amorphous HfO2 with 6.7 OH per nm², reaction PH2(tBu) → PH(tBu)* + H* (PH2(tBu) = (tert-butyl)phosphine), 1.19 nm² cell, gas at 10 Pa
functional: transition-state theory on rev-vdW-DF2//r²SCAN+rVV10
remark: this method missed its lab check on sticking probabilities; from a constrained structure, not a true saddle; one patch of a glass that a learned potential made; with estimated vibrations
log10 of the rate constant of the reaction from the adsorbed state in s⁻¹ (250 °C): -5.5

gas-phase dissociative ionization e⁻ + PdMe → Pd⁺ + CH3 + 2 e⁻
functional: PBE0-D3(BJ)//ωB97X-D3(BJ)
remark: not checked against measurements
thermochemical threshold energy at 0 K: 10.19 eV